Simulation summary

Formula; Space group; Case; Theory; Remark; Lowest zone-center optical phonon frequency (negative if imaginary) [cm^-1]
Co4HfNbSi4; Cmmm; +0.8% uniaxial strain along [100]; MACE-MPA-0 (machine-learned potential); -; 79.38
FeSi-type CoSi; -; uniaxially strained by +3% along [111], zero transverse strain; DFT-r2SCAN; -; 184.4
AgNi3Co2; P4/mmm; (001) plane strained biaxially by +1.5%, remaining dimensions unchanged; EAM (force field); -; 69.78
CrAs2; Pnnm; -; DFT-r2SCAN; "not the ground state; doubtful: it relaxed to a cell whose proportions differ from the given one's by over 8%"; 93.00
orthorhombic SiS2; -; uniaxially strained by -0.5% along [100]; rev-vdW-DF2; -; 85.62
CoZr5; P4/mmm; under +1.5% shear between [100] and [001]; PET-OMat-S (machine-learned potential); -; 50.38
Zr3SiSe; Cmcm; -; DFT-PBEsol; -; 76.23
Ca3AsBrCl2; P4/mmm; -; rVV10; -; 30.89
InTlNa2Br4; P2/m; uniaxially strained by +3% along [100]; DFT-PBEsol; -; 29.19
Mg2Rh3In; Cmmm; -2.25% uniaxial strain along [100]; DFT-r2SCAN; -; 90.14
B2 AlNi; -; under +2.25% shear between [001] and [110]; DFT-HSE06; -; 276.8
MnRh2Al3; P4/mmm; on the lattice of MnCo2Al3; PET-OMat-S (machine-learned potential); -; 137.0